{"compound": "MgZn₃O₄", "space_group": "Cm", "system": "+4.5% equibiaxial strain in (001)", "method": "GGA-PBE", "harmonic average of the effective mass of holes over crystal directions [mₑ]": 0.569, "strain energy [meV/atom]": 25.06, "half-trace of the in-plane stress tensor (compression negative) [GPa]": 7.208}
{"compound": "W₄Se₇S", "space_group": "Cm", "method": "GFN1-xTB (tight binding)", "harmonic average of the effective mass of holes over crystal directions [mₑ]": 1.155}
{"compound": "ScBi₂GaO₆", "space_group": "R3̄", "system": "under biaxial strain of -3% in the (0001) plane, other dimensions fixed", "method": "GGA-PBEsol", "remark": "doubtful", "harmonic average of the effective mass of holes over crystal directions [mₑ]": 1.460}
{"compound": "KMgSb", "space_group": "P4/nmm", "system": "-1.5% biaxial strain in the (001) plane", "method": "PW91", "remark": "doubtful", "harmonic average of the effective mass of holes over crystal directions [mₑ]": 0.504}
{"compound": "GeSi₃O₈", "space_group": "Cmmm", "system": "under biaxial strain of +3% in the (001) plane, other dimensions fixed", "method": "GGA-PBE", "harmonic average of the effective mass of holes over crystal directions [mₑ]": 1.415}
{"compound": "zinc silicate phase II", "system": "+0.75% equibiaxial strain in (001)", "method": "GGA-PBE", "remark": "doubtful", "harmonic average of the effective mass of holes over crystal directions [mₑ]": 2.977}
{"compound": "Sc₃YAl₂N₆", "space_group": "Cm", "method": "r2SCAN meta-GGA", "harmonic average of the effective mass of holes over crystal directions [mₑ]": 0.940}
{"compound": "Li₂ZrWO₆", "space_group": "R3", "method": "r2SCAN meta-GGA", "harmonic average of the effective mass of holes over crystal directions [mₑ]": 2.270}
{"compound": "Ga₄P₃As", "space_group": "Cm", "system": "uniaxially strained by +3% along [010]", "method": "GGA-PBEsol", "harmonic average of the effective mass of holes over crystal directions [mₑ]": 0.157}
{"compound": "Ga₃AlPAs₃", "space_group": "Amm2", "method": "GLLB-SC", "harmonic average of the effective mass of holes over crystal directions [mₑ]": 0.168}
{"compound": "YScAlInN4", "space_group": "Cm", "system": "+1.2% uniaxial strain along [001]", "method": "GGA-PBE", "harmonic average of the effective mass of holes over crystal directions [mₑ]": 0.658, "strain energy [meV/atom]": 0.620, "uniaxial tensile stress (negative in compression) [GPa]": 1.417}
{"compound": "Mg₂Zn₃O₅", "space_group": "Cm", "system": "-0.5% equibiaxial strain in (001)", "method": "AM05", "remark": "doubtful", "harmonic average of the effective mass of holes over crystal directions [mₑ]": 0.747}
{"compound": "W₄Se₅Te₃", "space_group": "P3m1", "system": "uniaxially strained by -2.25% along [11̄00]", "method": "GGA-PBE", "remark": "doubtful: the gap is so narrow that the bands may be inverted", "harmonic average of the effective mass of holes over crystal directions [mₑ]": 1.234}
{"compound": "BST50 (BaSrTi₂O₆)", "space_group": "Pmm2", "system": "at 3 gigapascals", "method": "GGA-PBEsol", "remark": "doubtful", "harmonic average of the effective mass of holes over crystal directions [mₑ]": 1.159}
{"compound": "rock-salt KCl", "space_group": "Fm-3m", "method": "SCAN", "harmonic average of the effective mass of holes over crystal directions [mₑ]": 1.699}
{"compound": "LiNbO3-type ZnGeO3", "space_group": "R3c", "system": "+1% biaxial strain in the (10-10) plane", "method": "DFT-LDA", "harmonic average of the effective mass of holes over crystal directions [mₑ]": 2.430, "strain energy [meV/atom]": 2.220, "half-trace of the in-plane stress tensor (compression negative) [GPa]": 3.769}